Computed values

crystal  system  theory  remark  result
monoclinic (P21/c) Hf0.5Zr0.5O2 where Gd and Ge occupy 12.5% and 6.25% of the cation sites and compensating vacancies occupy 3.12% of the O sites  fully relaxed, single Hf13Zr13Gd4Ge2O62 SQS  HSE06  not checked against measurements; the cell is held, and may deform if free  average high-frequency dielectric constant ε_∞ 4.25
Be-substituted polar orthorhombic Hf0.5Zr0.5O2 with Be on 9.38% of cation sites and 4.69% of the O sites vacant to compensate it  fully relaxed, single Zr15Hf14Be3O61 SQS  LDA  not checked against measurements  a-axis length 5.178 angstrom; b-axis lattice constant 4.964 angstrom; c lattice parameter 5.026 angstrom
gaseous Zn(CH2Ph)Cl  name: (benzyl)chlorozinc  binary-encounter-Bethe (BEB) theory on Hartree-Fock orbitals with an ωB97M-V threshold  not checked against measurements  Maxwellian electron-impact ionization rate coefficient at T_e = 2 eV 7e-16 m³/s; Maxwellian electron-impact ionization rate coefficient at T_e = 3 eV 4.9e-15 m³/s; Maxwellian electron-impact ionization rate coefficient at T_e = 5 eV 2.9e-14 m³/s; Maxwellian electron-impact ionization rate coefficient at T_e = 10 eV 1.4e-13 m³/s
amorphous SiO2 surface with an OH density of 4.1 nm⁻²  reaction O-H* + HfCpCl3 → O-HfCl3* + CpH (HfCpCl3 = trichloro(cyclopentadienyl)hafnium) at a full inhibitor layer of acetic acid (bound by AcOH + OH* → C2H3O2* + H2O; 3.4 per nm²), cell footprint 1.45 nm²  r2SCAN+rVV10  not checked against measurements; one patch of a glass that a learned potential made; the slab has a lower form  apparent barrier (transition state vs. separated reactants) 1.46 eV; E_a from the adsorbed state 2.38 eV; inhibitor-induced shift in transition-state energy (inhibited minus uninhibited surface, each at its best site) 1.48 eV; energy change of reaction from isolated reactants to adsorbed products -0.61 eV; ΔE, separated reactants → separated products 0.08 eV